Calculated properties

| Crystal | Space group | Case | Functional | Remark | Result | observed |
|---|---|---|---|---|---|---|
| In2TeS4 | C2/m, No. 12 | - | rVV10 | - | lowest optical phonon frequency at Γ (imaginary shown as negative) -43.78 1/cm | - |
| GaCdZr4 | I422, No. 97 | -2% [110] uniaxial strain | r2SCAN+SOC | - | V/N 21 A^3/atom | - |
| Fe2Mn | Cmcm, No. 63 | biaxially strained by +2.4% in the (100) plane, cell otherwise fixed | PBEsol | - | computed band gap 0.0 eV | - |
| LaAgO3 | Ama2 | - | revPBE0 | - | lowest optical phonon frequency at Γ (imaginary shown as negative) 100.6 1/cm | - |
| Al2In4NSb5 | Pm, No. 6 | - | r2SCAN+SOC | - | average DOS within approximately ±0.4 eV of the Fermi level 0.137 states/eV per atom | - |
| CuZrBa | P4/nmm, No. 129 | - | r2SCAN+SOC | - | average DOS within approximately ±0.2 eV of the Fermi level 1.116 states/eV per atom | - |
| TiHfGe | Ima2, No. 46 | - | LDA | - | average DOS within approximately ±0.4 eV of the Fermi level 0.575 states/eV per atom; E_mix (ref. Hf2Ge and Ti2Ge, both I4/mcm) 26.69 meV/atom | - |
| Rb6Te2SeS | P3 | - | MN15-L | - | harmonic average of the effective mass of holes over crystal directions 1.718 m0 | - |
| GaB4P4Sb | Imm2 | - | BLYP | doubtful: so small a gap may close between the k-points | computed band gap 0.1 eV | - |
| WLuN3 | Ama2, No. 40 | - | PET-OMAD-S (machine-learned potential) | - | V/N 14 A^3/atom | - |
| LaScSi2 | Amm2, No. 38 | - | HSE12 | - | average DOS within approximately ±0.2 eV of the Fermi level 0.496 states/eV per atom; Fermi velocity averaged over the Fermi surface 3.724 10⁵ m/s | - |
| PdHgF6 | R-3 | - | r2SCAN+rVV10 | doubtful | harmonic average of the effective mass of holes over crystal directions 2.726 m0 | - |
| RhNaCl6 | R-3, No. 148 | - | r2SCAN | - | lowest optical phonon frequency at Γ (imaginary shown as negative) 80.24 1/cm | - |
| Y2ScAg | P4mm | - | r2SCAN | - | crystal density 5.140 g/cm3; mean NN distance 3.122 Å; a 3.480 Å; cell parameter along the c axis 8.818 Å; average of the 12 shortest interatomic distances from the Ag site 3.194 Å | - |
| Si5CGe4 | I-4m2, No. 119 | at 6 GPa | r2SCAN | - | average DOS within approximately ±0.2 eV of the Fermi level 0.033 states/eV per atom | - |
| LiMgPdSn | F-43m | - | r2SCAN | - | heat of formation -0.6 eV/atom | - |
| Ti2V3Fe | R-3m | - | r2SCAN | - | a 5.034 Å; cell parameter along the c axis 11.49 Å; crystal density 6.011 g/cm3; mean NN distance 2.537 Å; mean separation ⟨d⟩ between vanadium and its 12 closest neighbors 2.673 Å | - |
| BeO | P63/m | at 3 GPa | LDA | - | computed band gap 6.4 eV | BeO (P63mc) at ambient pressure: band gap 10.6 eV |
| V2MoRe | F-43m | on the lattice of V2MoCr | PBEsol | - | lowest optical phonon frequency at Γ (imaginary shown as negative) 237.6 1/cm | - |
| Nb2FeMn | Fm-3m | - | HSEsol | doubtful | longitudinal wave velocity of the polycrystalline aggregate 5.023 km s⁻¹; speed of sound (shear waves, polycrystal) 2.657 km s⁻¹; Debye characteristic temperature from elastic data 353.1 K | - |
| Sn5Ge2Pb3 | Imm2 | - | r2SCAN | - | heat of formation 0.1 eV/atom | - |
| AlNi2Ti | P63/mmc, No. 194 | - | SevenNet-0 (machine-learned potential) | - | V/N 13 A^3/atom | - |
| Ti3Fe2Ga3 | P-62m | - | PBEsol | - | heat of formation -0.5 eV/atom | - |
| ordered Mg0.5Zn0.5Te | R3m, No. 160 | - | MS0 | - | computed smallest direct gap 1.685 eV | - |
| NaGaI4 | I-4 | - | r2SCAN | - | V/N 47 A^3/atom | - |
| Cu2AgPd3 | P-3m1, No. 164 | applied [11-20]–[0001] shear of +2.4% | HISS | - | average DOS within approximately ±0.2 eV of the Fermi level 0.266 states/eV per atom; E_strain 1.113 meV/atom; shearing stress (τ) 1.090 GPa | - |
| InNb3 | P4/mmm, No. 123 | - | r2SCAN-L | - | average DOS within approximately ±0.4 eV of the Fermi level 0.675 states/eV per atom | - |
| MgTe | P42/mnm | at 4 GPa | evGW@r2SCAN | - | computed band gap 1.6 eV | MgTe (phase not stated) at ambient pressure: band gap 3.5 eV (approximate value) |
| RhPdNi2Ge2 | P4mm | - | HSE03 | - | V/N 13 A^3/atom | - |
| V2TiBaO8 | P-3m1, No. 164 | - | r2SCAN | - | V/N 16 A^3/atom | - |
| Ir4Cu3Si2 | P-3m1, No. 164 | - | r2SCAN | - | average DOS within approximately ±0.2 eV of the Fermi level 0.470 states/eV per atom | - |
| Li4CaP2 | R-3m, No. 166 | - | MACE-MPA-0 (machine-learned potential) | - | polycrystalline shear modulus in the Voigt-Reuss-Hill approximation 36.53 GPa; VRH Young's modulus 86.97 GPa; elastic modulus C11 109.9 GPa; elastic modulus C12 27.39 GPa; elastic modulus C13 15.21 GPa; elastic modulus C33 89.98 GPa | - |